Calculated properties

compound & space group & case & method & remark & result & experimental value \\
\hline
CdI2-type SnSe2 & - & +3.6% [1-100]/[0001] shear strain & TASK & - & theoretical smallest direct gap 1.907 eV & unstrained SnSe2 (CdI2 type, P-3m1): smallest direct gap = 1.62 eV (single crystal, 300 K, forbidden direct transitions, optical absorption edge) \\
TaMoS2Se2 & #156 & - & PBE+D3(BJ) & - & volume 19.2 Å³/atom & - \\
Ga3Al3N5P & #156 & - & PBEsol & doubtful: it includes the strain energy of another functional's geometry & energy of formation -0.77 eV/atom & - \\
orthorhombic PtSi & #62 & - & PBE & - & density of states within about 0.2 eV of the Fermi level 0.235 states/eV per atom & - \\
GdRh4C & P6/mmm & - & PBE+U & - & energy of formation -0.25 eV/atom & - \\
Ni4SiGe3 & #6 & ε_biax = -0.8% in the (100) plane & r2SCAN & - & lattice constant a 5.324 Å; lattice constant b 3.369 Å; lattice constant c 5.717 Å; density 7.785 g/cm³; mean distance to the nearest neighbour 2.307 Å; shortest distance from Si to its first shell of neighbours 2.257 Å & - \\
Ti4TaGa4Al & #12 & - & SevenNet-l3i5 (machine-learned potential) & - & volume 16.0 Å³/atom & - \\
RuCo2Si6 & #164 & ε_biax = -1% in the (11-20) plane & PBEsol & - & lattice constant a 3.757 Å; lattice constant c 9.550 Å; density 5.454 g/cm³; mean distance to the nearest neighbour 2.277 Å; shortest distance from Ru to its first shell of neighbours 2.414 Å; longest distance from Ru to its first shell of neighbours 2.496 Å & - \\
Ti2NbVO8 & #47 & ε_biax = -1.5% in the (001) plane & PBE & - & longest distance from Nb to its first shell of neighbours 2.000 Å; strain normal to the (001) plane 0.626 % & - \\
LaMnGa2 & #123 & ε_biax = +1.2% in the (001) plane & MACE-MPA-0 (machine-learned potential) & - & volume 20.4 Å³/atom & - \\
NiAg3 & #139 & - & EAM (force field) & without LO-TO splitting & top optical phonon 193 cm-1 & - \\
PbSi & #216 & - & PBEsol & - & theoretical band gap 0.00 eV & - \\